DFT results

Task: estimate the MS1 result for LaHfSbO₆ in P312 (under biaxial strain of +1% in the (112̄0) plane).
Answer: onset of strong absorption (10 per μm) 4.705 eV, reflectance at 589 nm 11.39 %, refractive index at 589 nm 2.019, extinction coefficient at 589 nm 0.000, refractive index at 193 nm 2.427 and extinction coefficient at 193 nm 0.452

Task: estimate the r2SCAN result for Mg2CdO3 in P2/m.
Answer: onset of strong absorption (10 per μm) 3.940 eV, reflectance at 589 nm 10.52 %, refractive index at 589 nm 1.960, extinction coefficient at 589 nm 0.000, refractive index at 193 nm 2.013 and extinction coefficient at 193 nm 0.670

Q: What does DD-PBE0 give for 4H-zinc sulfide?
A: The onset of strong absorption (10 per μm) is 4.652 eV, the reflectance at 589 nm is 16.50 %, the refractive index at 589 nm is 2.368, the extinction coefficient at 589 nm is 0.000, the refractive index at 193 nm is 3.119 and the extinction coefficient at 193 nm is 1.304.
When ZnS (phase not stated) is measured, the refractive index is 2.36 (Ag-activated scintillator).

Task: estimate the r2SCAN result for Ba₂OTe in P4/nmm (under biaxial strain of -1% in the (001) plane).
Answer: onset of strong absorption (10 per μm) 3.251 eV, reflectance at 589 nm 17.72 %, refractive index at 589 nm 2.454, extinction coefficient at 589 nm 0.001, refractive index at 193 nm 1.961 and extinction coefficient at 193 nm 1.624